DFT results

We ran r²SCAN+rVV10 on the magnesium(0001) [P6$_{3}$/mmc]/cobalt(II) fluoride (101) [P4$_{2}$/mnm] interface and found that its shortest nearest-neighbor distance across the interface is 1.96 Å and its interface dipole (ID) is -0.52 eV. We ran HSE06 with spin–orbit coupling on the germanium–In$_{0.0625}$Ga$_{0.9375}$As$_{0.6875}$P$_{0.3125}$ heterointerface, strained to GaAs (110) and found that its valence band offset E$_{v}$(Ge) − E$_{v}$(In$_{0.0625}$Ga$_{0.9375}$As$_{0.6875}$P$_{0.3125}$) is 0.676 eV, its theoretical bandgap of Ge is 0.711 eV and its theoretical bandgap of In$_{0.0625}$Ga$_{0.9375}$As$_{0.6875}$P$_{0.3125}$ is 1.451 eV. When bismuth(0001) on top of VSi-terminated trivanadium silicide (001) is calculated with r²SCAN+rVV10, the interface separation energy is 1.87 J/m², the adhesion work (no more than twice the surface energy of the metal) is 0.62 J/m², the contact angle θ is 0 degrees and the film–substrate separation is 2.02 Å. We ran r²SCAN with HSE06 band edges on a LaZn$_{5}$ contact on 3C-SiC(001) (remark: this method failed its lab check) and found that its n-type Schottky barrier is 0.61 eV and its p-type Schottky barrier is 1.61 eV. When a rhodium dioxide contact on AlGaSb$_{2}$(110) is calculated with r²SCAN with HSE06 band edges (remark: this method failed its lab check), the n-type Schottky barrier is 1.02 eV and the p-type Schottky barrier is -0.17 eV. We ran r²SCAN on C54-TiSi$_{2}$(010) contact on Si(001) with As_Si at the interface (areal density 0.67 × 10¹⁴ cm⁻²) (remark: an idealized interface; this method failed its lab check) and found that its electron Schottky barrier height shift, doped minus undoped is 0.01 eV. When copper(001) on top of quartz-type germanium dioxide (0001) is calculated with r²SCAN+rVV10, the film–substrate separation is 2.56 Å. When Sb on GaSb(001) is calculated with r²SCAN with HSE06 band edges (remark: this method failed a lab check: a barrier's change between two contacts on one III–V crystal; this method failed a lab check: a barrier's change between two nitrides or other such compounds on Si or Ge), the n-type Schottky barrier is 0.24 eV and the p-type Schottky barrier is 0.30 eV. Experiment gives Sb on GaSb a Schottky barrier for electrons of 0.42 eV (300 K, n-type, highest reported value). We ran r²SCAN with HSE06 band edges on a HfW$_{2}$ contact on aluminum nitride (000$\bar{1}$) (remark: this method failed its lab check) and found that its n-type Schottky barrier is 1.11 eV and its p-type Schottky barrier is 4.49 eV. We ran r²SCAN+rVV10 on AgMg(110) on top of nickel germanide (111) and found that its interface separation energy is 1.94 J/m², its adhesion work (no more than twice the surface energy of the metal) is 1.94 J/m², its contact angle θ is 38 degrees and its film–substrate separation is 2.09 Å. When the beryllium telluride (110) [F$\bar{4}$3m]/AlGaAs$_{2}$(100) [P$\bar{4}$m2] [zincblende (110)] interface is calculated with r²SCAN+rVV10, the work of separation per unit interface area is 1.54 J/m², the distance between the closest film and substrate atoms is 2.22 Å and the interfacial dipole step Δ$_{dip}$ is -0.09 eV. When ditungsten boride (001) [I4/mcm] on top of La$_{4}$Ti$_{3}$O$_{12}$(10$\bar{1}$4) [R$\bar{3}$] is calculated with r²SCAN+rVV10 with HSE06 band edges (remark: this method failed a lab check: a barrier's change between two metals on one substrate), the n-type Schottky barrier is 1.00 eV and the p-type Schottky barrier is 3.50 eV. We ran r²SCAN with HSE06 band edges on a platinum silicide contact on silicon(111), with Er segregated at the interface (remark: this method failed its lab check; 4f levels left out) and found that its n-type Schottky barrier is 0.51 eV and its p-type Schottky barrier is 0.60 eV. We ran r²SCAN with HSE06 band edges on the interface between Au$_{3}$Al and alumina (remark: a learned potential made the glass; doubtful) and found that its p-type Schottky barrier is 4.022 eV. We ran r²SCAN+rVV10 on the Ba$_{3}$P$_{4}$(010) [Fdd2]/magnesium chloride (0001) [P$\bar{3}$m1] interface and found that its work of separation per unit area is 0.20 J/m², its shortest nearest-neighbor distance across the interface is 3.40 Å and its interface dipole (ID) is 0.22 eV. We ran r²SCAN on a ScGa$_{3}$ contact on β-Ga$_{2}$O$_{3}$(001) and found that its interfacial energy γ is -0.23 J/m².